formula & symmetry & system & functional & remark & result \\
\hline
Si(100)-(2×1), with one H on each dimer atom, then modified (H replaced by Cl: 1.7 per nm²) & - & recoil ejection of SiCl from the surface, kick along the outward normal to the group SiCl as a whole, which has 3 Si-Si bonds to the surface and whose Si lies 1.95 Å below the highest atom, 1.18 nm² cell at 0 K & r²SCAN molecular dynamics & this method missed its lab check on differences between elements' cohesive energies; may be off, as the trajectory didn't conserve energy well; the threshold for a recoil of one of its atoms alone could be quite different & threshold recoil energy E$_{th}$ 9.89 eV; threshold recoil energy divided by the unrelaxed removal energy 1.57 \\
aqueous cleavage of the Si-O bond of Si(OH)2-O in the ring Si(OH)2O(SiH2O) (a cluster model of strained SiO2) by HO2⁻ (keeping its O-O bond) & - & 3 further explicit waters, etchant at 1 mol/L, associative path & ωB97M-V/SMD//B3LYP-D4 & this method missed its lab check & ΔG$_{RC}$ relative to isolated reactants (T = 25 °C) -23.7 kJ/mol; free energy of the Si–O bond-forming transition state TS1 relative to the isolated reactants at 25 °C 11.7 kJ/mol; Gibbs free energy change for forming the intermediate adduct from the separated reactants at 25 °C -50.5 kJ/mol; Gibbs free energy of TS2 (Si–O bond cleavage) relative to the separated reactants at 25 °C -45.4 kJ/mol; Gibbs energy ΔG of the post-reactive complex relative to the reactants at infinite separation (25 °C) -93.4 kJ/mol \\
homogeneous gas-phase protolytic reaction between Ru(NH$_2$)Cl$_3$ and NH$_3$ producing Ru(NH$_2$)$_2$Cl$_2$ and HCl & - & - & CCSD(T)//ωB97X-D3(BJ) & the same calculation in ωB97M-V missed its lab check on activation energies; the saddle lies below the separated products; its basis overbinds saddles with such heavy atoms, so the barrier is probably too low & activation enthalpy at 298 K relative to the separated reactants on the singlet surface 1.9 kJ/mol \\
gaseous S2 & - & name: disulfur & G0W0@ωB97X-D3(BJ)//ωB97X-D3(BJ) & not checked against measurements & binding energy of occupied level 1, counted from the highest, with levels of like energy grouped 9.6 eV; binding energy of occupied level 2, counted from the highest, with levels of like energy grouped 11.8 eV; binding energy of occupied level 3, counted from the highest, with levels of like energy grouped 13.2 eV; binding energy of occupied level 4, counted from the highest, with levels of like energy grouped 13.3 eV; binding energy of occupied level 5, counted from the highest, with levels of like energy grouped 14.0 eV; binding energy of occupied level 6, counted from the highest, with levels of like energy grouped 18.4 eV \\
Ga-Zn-O in the amorphous phase (Ga:Zn at. ratio 2:1) & - & O atom (neighbours Ga at 1.91 Å (which has 4 O), Zn at 1.96 Å (4 O), Zn at 1.99 Å (4 O), Ga at 2.06 Å (4 O); 2.86 Å from the defect) at interstitial H (charge -1; as H on metal; nearest metals Ga at 1.6 Å, Zn at 2.1 Å, Ga at 2.3 Å, Ga at 2.9 Å and Ga at 3.1 Å) & LAK on r²SCAN geometries & such values missed their lab check; a learned potential made the glass; usually not the lowest form at this charge; includes a lasting rearrangement of the glass & electric quadrupole coupling constant C_Q of the O-17 nucleus 2.59 MHz; quadrupole asymmetry parameter η 0.32 \\
TiSi$_2$O$_6$ (amorphous) & - & reaction Ti-O + NH3 → Ti-NH2 + H-O of one molecule with one Ti-O bond, at one 1.82 Å bond picked for a low transition state, with the attacked Ti bonded to 6 O, and the leaving O to 1 Si and 1 Ti at an angle of 140° to the bond & r²SCAN+rVV10 & this method missed its lab check on reaction energies; a learned potential made the glass; other bonds change too; the search is unsure in glasses with a metal; the attacked bond doesn't fully break & ΔE$_{rxn}$ (vs. free molecule + empty glass, negative = favourable) -0.58 eV \\
a-InGaZnO$_4$ obtained at a quenching rate of 270 K ps⁻¹ & - & O atom (of a hydroxyl; neighbours In at 2.15 Å (which has 5 O), Zn at 2.30 Å (5 O), In at 2.42 Å (5 O); H at 0.974 Å; 0.97 Å from the defect) at interstitial H (charge +1; as a hydroxyl; nearest metals Zn at 2.6 Å, In at 2.6 Å, In at 2.7 Å, Zn at 2.9 Å and Ga at 3.2 Å), 1 eV broadening, energy scale calibrated to ZnO's measured peak & LAK with a full core hole on r²SCAN geometries & such values missed their lab check; a learned potential made the glass; includes a lasting rearrangement of the glass & X-ray absorption onset E$_{onset}$ at the O K edge (0.25 Mb criterion) 532.99 eV; normalized first moment of the O K-edge XAS spectrum over 528–548 eV 539.04 eV; O K-edge XAS peak position (1st of 2 peaks) 536.3 eV; E$_{peak}$ (O K-edge XAS, 2nd of 2 peaks) 539.2 eV \\
H_i near the Si$_3$N$_4$/Al$_{0.25}$Ga$_{0.75}$N interface, both polar faces of Al$_{0.25}$Ga$_{0.75}$N & - & 0.1 Å into the amorphous Si3N4 from interface 2, the N face, (000-1), of Al0.25Ga0.75N against Si3N4, bonded to 1 N at charge +1, bonded to 1 Si at charge -1 & TASK & one site in one model; includes a wider rearrangement of the stack; its depth differs with its charge; the same calculation in HSE06 missed its lab check & thermodynamic charge transition level ε(+1/-1) referenced to the Al$_{0.25}$Ga$_{0.75}$N valence band maximum 3.22 eV \\
an extra Au atom in hydrogenated amorphous silicon nitride (SiN:H) with 20% H & - & charge +2, Fermi level at mid-gap, mean over cells' lowest sites & DFT-r2SCAN & not checked against measurements; the glass is a bond-switching model; an electronic state is unsure; charge or spin leaves the guest in some cells; the guest binds to a flaw of the glass in some cells & E$_{sol}$ (ref. bulk Au) 4.10 eV; solution energy relative to an isolated Au atom 0.67 eV \\
In-Ga-O in the amorphous phase (In:Ga at. ratio 1:1) & - & O atom (neighbours Ga at 1.96 Å (which has 5 O), In at 2.17 Å (5 O), In at 2.19 Å (5 O), In at 2.37 Å (6 O); 2.93 Å from the defect) at interstitial H (charge -1; as H on metal; nearest metals In at 1.7 Å, Ga at 2.7 Å, In at 2.8 Å, Ga at 2.8 Å and Ga at 3.4 Å) & LAK ΔSCF on r²SCAN geometries & not checked against measurements; a learned potential made the glass; usually not the lowest form at this charge; without the cell's charged background, about 0.2 eV higher per unit of positive charge & O 1s XPS binding energy shift vs. the mean over O atoms in the defect-free film -0.14 eV \\
wurtzite AlN co-doped with Zn (16.7% of cation sites) and Zr (16.7% of cation sites) & - & (0001) film at -1% biaxial strain, one quasi-random Al32Zn8Zr8N48 cell, lowest unconstrained path found for polarization reversal in 48 formula units & DFT-r2SCAN & not checked against measurements & polarisation switching barrier 71.7 meV per formula unit \\
bare AlAs(110) & - & reaction Sb(CH3)3(g) → Sb(CH3)2* + CH3* (dissociative adsorption; Sb(CH3)2 goes to the As atom and CH3 to the Al atom) at two bonded surface atoms (bare Al and bare As), 1.36 nm² cell & r²SCAN+rVV10 & charges from the smooth valence density & TS Bader charge summed over the atoms from the gas -0.18 e; adsorbed-product Bader charge summed over the atoms from the gas -0.52 e \\
In-Zn-O in the amorphous phase (In:Zn at. ratio 1:3) & - & Zn atom (bonded to 5 O; 3.99 Å from the defect) at interstitial H (charge -1; as H on metal; nearest metals Zn at 1.5 Å, Zn at 1.8 Å, Zn at 2.1 Å, Zn at 2.7 Å and Zn at 3.1 Å) & HSE06 on r²SCAN geometries & such values missed their lab check; a learned potential made the glass; usually not the lowest form at this charge; the sign means little, as η is near 1 & ⁶⁷Zn quadrupole coupling constant (C_Q) 15.0 MHz \\
free-standing (011) slab of monoclinic (P21/c) HfO$_2$ with 8 cation layers & - & with 5 H2O taken up on each face per 37 Å² cell & one-shot HSE06 on r²SCAN+rVV10 orbitals and geometries & not checked against measurements; some molecules are loosely bound and turn easily; sensitive to the arrangement of H & ionisation potential shift relative to the clean slab (measured from the bulk valence band maximum, averaged over the two faces) -0.59 eV \\
aluminium nitride (AlN) & - & substitutional Os impurity at the Al site, net spin 0 μB at charge +1 and 1 μB at charge 0 & DFT-HSE06 & such values missed their lab check & energy released on relaxing charge state +1 from the equilibrium geometry of charge state 0 to its own 0.80 eV; Huang–Rhys S of the final charge state +1 after a vertical transition at the geometry of charge state 0 14; accepting-mode phonon energy ħΩ for charge state +1, along the +1/0 configuration coordinate 47 meV; energy released on relaxing charge state 0 from the equilibrium geometry of charge state +1 to its own 0.76 eV; Huang–Rhys S of the final charge state 0 after a vertical transition at the geometry of charge state +1 14; accepting-mode phonon energy ħΩ for charge state 0, along the +1/0 configuration coordinate 45 meV \\
α-phase Ga$_2$O$_3$ (space group R-3c) with 6.25% of the Ga atoms replaced by Ta (2.6×10²¹ cm⁻³) & - & periodic array of neutral dopants, at the undoped r2SCAN lattice, no spin-orbit coupling & HSE06 on r²SCAN geometries & this method missed its lab check; dopant states pin the Fermi level, so the carrier count is an estimate & optical mass for the same number of electrons added to the frozen bands of the undoped host 0.314 mₑ; unscreened plasma frequency ħω_p (rigid-band model of the undoped host, same electron density) 1.01 eV \\
dinickel silicide (Ni$_2$Si) & Pnma & substitutional Mo impurity at the Si site & DFT-r2SCAN & not checked against measurements & dissolution energy of Mo with elemental bulk Mo and Si as reference states 2.88 eV \\
cubic diamond (carbon) & - & Ni at a substitutional site, charge -2, spin 1, about C3v symmetry, nucleus: Ni with 4 C at 1.77 to 1.78 Å, part of the defect and with the most spin & DD-PBE0 on HSE06 geometries & transition-metal guests' couplings missed their lab check; the orbital term is left out, and may be large & b(⁶¹Ni) (A∥ = a$_{iso}$ + 2b) 25.6 MHz \\
Sc & P63/mmc & cleavage on the (0001) plane, cut between atomic planes 2.59 Å apart & DFT-r2SCAN & a lower, probably false magnetic state was set aside & rigid decohesion energy at an opening of 1.05 Å 0.884 J/m²; rigid decohesion energy at an opening of 1.4 Å 1.267 J/m²; rigid decohesion energy at an opening of 1.9 Å 1.736 J/m²; rigid decohesion energy at an opening of 2.6 Å 2.207 J/m²; rigid decohesion energy at an opening of 3.6 Å 2.568 J/m²; energy per unit area to pull the two halves far apart without relaxation 2.790 J/m² \\
gaseous ZnCl2(NMe3) & - & name: dichloro(trimethylamine)zinc & binary-encounter-Bethe (BEB) theory on Hartree-Fock orbitals with an ωB97M-V threshold & not checked against measurements & ⟨σ$_{ion}$ v⟩ for Maxwellian electrons at kT_e = 2 eV 3.3e-16 m³/s; ⟨σ$_{ion}$ v⟩ for Maxwellian electrons at kT_e = 3 eV 3e-15 m³/s \\
an N vacancy near the interface of pseudomorphic Al0.5Ga0.5N on GaN(0001) & - & 3.6 Å into the GaN from interface 2, the N face, (000-1), of GaN against Al0.5Ga0.5N, at a site bonded to 4 Ga & DFT-HSE06 & one site in one model; this method missed its lab check & effective correlation energy U_eff at charge state +2 -0.12 eV; effective correlation energy U_eff at charge state +1 2.68 eV; effective correlation energy U_eff at charge state 0 0.06 eV \\
diffusion of the interstitial C along the coincidence interface of B20 CoSi(001) with Ti-terminated TiN(111) & - & matched at 6:15 surface cells, rotated by 0°, TiN strained by 1.5% and -2.4% & DFT-r2SCAN & this method missed its lab check; an idealized interface; the host has moments that may be an artifact; not relaxed in its magnetic state; r2SCAN probably overstates its magnetism; the interface was relaxed in a higher electronic state & ΔE$_{seg}$ (reference: same defect in bulk CoSi, negative = segregation favored) -4.05 eV \\
zinc-blende GaAs & F-43m & Ga on As's site next to a vacancy of As, net spin 1 μB at charge 0 and 0 μB at charge -1, in a metastable form at charge -1 & DD-r²SCAN & - & generalized coordinate change ΔQ, charge states 0/-1 3.11 amu^½ Å; ΔR$_{max}$ between charge states 0 and -1 0.18 angstrom \\
aqueous cleavage of the Si-P bond of SiH2(OH)-PH2 (a cluster model of phosphorus-doped silicon) by HF with H3O⁺ & - & 3 further explicit waters, etchant at 1 mol/L, its parts already together, associative path & ωB97M-V/SMD//B3LYP-D4 & this method missed its lab check & electronic energy of the fourth transition state relative to the separated reactants (Si-P breaks, Si-O breaks and H transfer) -61.0 kJ/mol; ΔE$_{el}$(separated reactants → product complex) -124.9 kJ/mol \\
amorphous Ga-Zn oxide (Ga:Zn = 1:2) & - & Zn atom (neighbours O at 1.97, 2.07 and 2.08 Å; nearest metal Ga at 2.85 Å; 3.69 Å from the defect) with the most spin in its sphere at an O vacancy holding one H (charge 0; as H on metal; the missing O was bonded to 1 Ga and 3 Zn; nearest metals Ga at 1.7 Å, Zn at 2.0 Å, Zn at 2.8 Å, Zn at 3.1 Å and Ga at 3.5 Å) & DFT-r2SCAN & not checked against measurements; a learned potential made the glass; the structure isn't a minimum in HSE06; it may ionize in a larger cell; the isotropic part lacks core polarization; this form is never the stable one in HSE06 & isotropic part of the ⁶⁷Zn hyperfine interaction 697 MHz; principal ⁶⁷Zn hyperfine coupling constant of smallest magnitude 688 MHz; zinc-67 principal hyperfine parameter A of intermediate magnitude 689 MHz; principal ⁶⁷Zn HFCC (largest in magnitude) 714 MHz \\
amorphous SiO2 with 4.1 OH per nm² & - & band of the Si-O stretch of O bonded to Hf and Si (mixed with the Hf-O stretch of O bonded to Hf and Si; motion of the slab's own bonds; one mode per cell) at the reacting site before the step O-H* + O-HfBr3* → (O)2HfBr2* + HBr (earlier: HfBr4 binds at O-H and loses Br as HBr), 1.5 nm² cell & r²SCAN+rVV10 & such values missed their lab check in r2SCAN+rVV10; one small patch, and a learned potential made the glass & harmonic wavenumber 1076 cm-1; harmonic wavenumber ν̃ of the deuterated analogue (D instead of H) 1077 cm-1 \\
monolayer puckered SnS (free-standing) containing Si_Sn & - & - & DFT-HSE06 & the same atoms are lower as another defect; such sites, shapes and spins missed their lab check & N_↑ − N_↓ (q = 0) 0.0 Bohr magnetons; minimum Si–S distance for defect charge 0 2.27 angstrom; atomic charge of Si by Bader partitioning, total charge 0 1.29 e; N_↑ − N_↓ (q = -1) 1 Bohr magnetons; minimum Si–S distance for defect charge -1 2.11 angstrom; atomic charge of Si by Bader partitioning, total charge -1 1.71 e \\
reaction Ir(CH2CHCHCH2)(Cp)* → Ir(Cp)* + CH2CHCHCH2* on Ir(111) precovered with 5.6 NH per nm² & - & 1.61 nm² cell & rev-vdW-DF2 & this method missed its lab check on clean surfaces' barriers; the layer has a lower arrangement that the search missed; counts from the reactant's rearranged layer; the top may be too high, as its layer is in a higher form than the reactant's; the search may have missed a lower arrangement of the layer; DFT didn't follow the whole path; it binds differently on the clean surface; the clean surface's value is doubtful & change in apparent activation energy relative to the clean surface, both measured from the gas phase 1.91 eV \\
F⁻-containing aqueous H$_2$O$_2$ oxidation of Si(OH)$_2$F-CH$_2$SiH$_3$ at its Si-C bond (cluster model of SiC or SiCO) & - & 3 further explicit waters, etchant at 1 mol/L, its parts already together, multistep oxidation & ωB97M-V/SMD//B3LYP-D4 & this method missed its lab check; the change with temperature is unreliable; probably too high, as this functional overestimates saddles with a long O-O bond & Gibbs free energy barrier at 80 °C (largest rise from the reactants or any preceding minimum) 152.1 kJ/mol; decadic logarithm of the Eyring–Polanyi rate per bond in s⁻¹ at 80 °C with the pre-formed etchant complex at 1 mol dm⁻³ -9.6 \\
amorphous Al$_2$O$_3$ with 7.2 OH groups/nm² & - & O atom (in a molecule with no bond to the surface; bonded to C; one of 6 alike) of intact adsorbed W(CO)6, coverage 0.90 per nm² & r²SCAN on r²SCAN+rVV10 geometries & one small patch, and a learned potential made the glass; the surface is metastable, as it has a lower form; a bond of the surface opens & ground-state partial charge on O from Bader analysis -1.14 e; Bader charge of O with the core hole (hole charge included) -0.68 e; increase in the adsorbate's Bader electron population with the core hole (an overestimate of the charge transfer) 0.06; highest minus lowest initial-state O 1s core-level shift (CLS) among like atoms 0.17 eV \\
zirconium trialuminide (ZrAl$_3$) & I4/mmm & brittle cleavage parallel to the (101) crystallographic plane, D023 structure, cut between atomic planes 0.49 Å apart, with Al outermost on both sides & DFT-r2SCAN & - & dangling-bond density of the as-cut surface 51.0 per nm²; P-wave modulus perpendicular to the plane 227 GPa \\
rhodium monosilicide (RhSi) & Pnma & substitutional Cr impurity at the Si site & optB86b-vdW on r²SCAN geometries & not checked against measurements & dissolution energy of Cr with elemental bulk Cr and Si as reference states 2.99 eV \\